Computed values

According to derived from our DFT code (r2SCAN) and from the RPA on formation and cohesion (on r2SCAN's orbitals), MoAlB MAB phase (Cmcm) has a RPA–DFT formation energy discrepancy of 0.03 eV atom⁻¹.
At the derived from our DFT code (r2SCAN) and from the RPA on formation and cohesion (on r2SCAN's orbitals) level, TiNb2C3 (P-3m1) shows a RPA–DFT formation energy discrepancy of 0.00 eV atom⁻¹.
According to derived from our DFT code (r2SCAN) and from the RPA on formation and cohesion (on r2SCAN's orbitals), alpha-MoSi2 (I4/mmm) has a RPA–DFT formation energy discrepancy of 0.031 eV atom⁻¹.
According to derived from VASP (r2SCAN) and from the RPA on formation and cohesion (on r2SCAN's orbitals), Y3CS2 (Immm) has a RPA–DFT formation energy discrepancy of 0.013 eV atom⁻¹.
According to derived from VASP (r2SCAN) and from the RPA on formation and cohesion (on r2SCAN's orbitals), NaIn8 (I4/mmm) has a RPA–DFT formation energy discrepancy of 0.022 eV atom⁻¹.
At the derived from ABINIT (r2SCAN) and from the RPA on formation and cohesion (on r2SCAN's orbitals) level, Cu3Au-type TiPt3 shows a RPA–DFT formation energy discrepancy of 0.037 eV atom⁻¹.
According to derived from VASP (r2SCAN) and from the RPA on formation and cohesion (on r2SCAN's orbitals), Y4PdGa3 (Pmm2) has a RPA–DFT formation energy discrepancy of 0.019 eV atom⁻¹.
According to derived from our DFT code (r2SCAN) and from the RPA on formation and cohesion (on r2SCAN's orbitals), Ca2Al2O5 (Ima2) has a RPA–DFT formation energy discrepancy of 0.062 eV atom⁻¹.
At the derived from our DFT code (r2SCAN) and from the RPA on formation and cohesion (on r2SCAN's orbitals) level, Ti6O2N (P-31m) shows a RPA–DFT formation energy discrepancy of 0.097 eV atom⁻¹.
According to derived from ABINIT (r2SCAN) and from the RPA on formation and cohesion (on r2SCAN's orbitals), HfAu3 (Pmmn) has a RPA–DFT formation energy discrepancy of 0.058 eV atom⁻¹.
According to derived from our DFT code (r2SCAN) and from the RPA on formation and cohesion (on r2SCAN's orbitals), PdP2 (C2/c) has a RPA–DFT formation energy discrepancy of 0.04 eV atom⁻¹.
According to derived from our DFT code (r2SCAN) and from the RPA on formation and cohesion (on r2SCAN's orbitals), Hf4ON (P21/c) has a RPA–DFT formation energy discrepancy of 0.086 eV atom⁻¹.
According to derived from our DFT code (r2SCAN) and from the RPA on formation and cohesion (on r2SCAN's orbitals), AlB2 (P6/mmm) has a RPA–DFT formation energy discrepancy of 0.01 eV atom⁻¹.
According to derived from VASP (r2SCAN) and from the RPA on formation and cohesion (on r2SCAN's orbitals), Ca8Y (I4/mmm) has a RPA–DFT formation energy discrepancy of 0.005 eV atom⁻¹.
At the derived from our DFT code (r2SCAN) and from the RPA on formation and cohesion (on r2SCAN's orbitals) level, 8H-SiC (P63mc) shows a RPA–DFT formation energy discrepancy of 0.05 eV atom⁻¹.
According to derived from our DFT code (r2SCAN) and from the RPA on formation and cohesion (on r2SCAN's orbitals), MgPdAu4 (C2/m) has a RPA–DFT formation energy discrepancy of 0.01 eV atom⁻¹.
According to derived from VASP (r2SCAN) and from the RPA on formation and cohesion (on r2SCAN's orbitals), PdCu3Au4 (P4/mmm) has a RPA–DFT formation energy discrepancy of 0.022 eV atom⁻¹.
According to derived from our DFT code (r2SCAN) and from the RPA on formation and cohesion (on r2SCAN's orbitals), BaTaO3 (Pm-3m) has a RPA–DFT formation energy discrepancy of 0.033 eV atom⁻¹.
According to derived from VASP (r2SCAN) and from the RPA on formation and cohesion (on r2SCAN's orbitals), Hf2Al3 (Fdd2) has a RPA–DFT formation energy discrepancy of 0.074 eV atom⁻¹.